DFT results

PBEsol ΔSCF on r2SCAN+rVV10 geometries run on Ru(0001) with one hcp-bound O atom per four top-layer Ru atoms (2×2 periodicity), surface Ru atom (bonded to O and 9 Ru, and to C of the adsorbate; 1.1 Å below the adsorbate-free surface's top heavy atom; one of 2 alike) beside intact adsorbed C2H2, coverage 0.99 per nm² finished: Ru 3d5/2 binding energy (referenced to the Fermi level, calibrated to one measured line) = 280.10 eV, Ru 3d5/2 core-level shift with respect to the substrate line = 0.11 eV
DFT-LDA run on polar orthorhombic (Pca21) HfO2 with Sc on 12.5% of the cation sites and compensating vacancies on 3.12% of the O sites, clamped to the polar phase's (001) plane at 0% biaxial strain, in its own lowest orientation, one quasi-random Hf28Sc4O62 cell (remark: not checked against measurements) finished: energy difference from the polar Pca2_1 film, E − E_film(Pca2_1) = 0.0 meV per formula unit
transition-state theory with Eckart tunneling on r2SCAN-D4//ωB97X-D3(BJ) run on bimolecular gas-phase exchange MoOF4 + SiCl4 → MoOClF3 + SiCl3F (remark: not checked against measurements; part of the path wasn't followed, so the barrier may be higher) finished: log10 of the bimolecular rate constant in cm³/(molecule·s) at 100 °C (high-pressure limit) = -25.3, log10 of the bimolecular rate constant in cm³/(molecule·s) at 200 °C (high-pressure limit) = -23.1, log10 of the bimolecular rate constant in cm³/(molecule·s) at 300 °C (high-pressure limit) = -21.6, log10 of the bimolecular rate constant in cm³/(molecule·s) at 400 °C (high-pressure limit) = -20.6
rev-vdW-DF2 run on Cl adsorbed on the Al/Ni-terminated (110) surface of NiAl with 12.8 preadsorbed H atoms per nm², 0.94 nm² cell finished: adsorbate net charge from Bader charge analysis = -0.81 e, Δφ on adsorption = 0.20 eV, upper end of the adsorbate's harmonic vibrational spectrum = 223 cm⁻¹